Computed values

When the (111) surface plane of bcc indium metal (thickness t = 6.6 Å) is calculated with DFT-PBE, the average nearest-neighbor distance is 3.207 angstrom, the geometric slab thickness excluding atomic radii is 4.936 angstrom and the shortest interatomic distance is 3.198 angstrom. We ran PBE+D3(BJ) on a freestanding sheet of NbS$_{4}$Sn [P2/m] (number of layers: 1) and found that its average nearest-neighbor distance is 2.499 angstrom, its thickness d from the bottommost to the topmost atom is 2.917 angstrom, its a-axis lattice constant is 3.504 angstrom and its unit-cell edge length b is 6.443 angstrom. When the (10-10) surface of Ti2CO [R-3m] (4.3 Å film) is calculated with DFT-PBEsol, the average nearest-neighbor distance is 1.979 angstrom, the geometric slab thickness excluding atomic radii is 4.330 angstrom and the shortest interatomic distance is 1.894 angstrom. When the (110) surface of Cu3Zn [Pmmm] (8.4 Å film) is calculated with DFT-PBEsol, the average nearest-neighbor distance is 2.527 angstrom, the geometric slab thickness excluding atomic radii is 6.609 angstrom and the shortest interatomic distance is 2.515 angstrom.